First-principles data

With rVV10, we obtain for monoclinic Ga2Te4S (C2/m, #12) (remark: doubtful: the cell and its end members may not have kept one structure) a mixing energy relative to Ga2Te5 and Ga2S5 in the C2/m structure of 99.23 meV atom⁻¹.
With r2SCAN+D3(BJ), we obtain for monoclinic Ga2Te2S3 (C2/m, #12) (remark: doubtful: the cell and its end members may not have kept one structure) a mixing energy relative to Ga2Te5 and Ga2S5 in the C2/m structure of -4.235 meV atom⁻¹.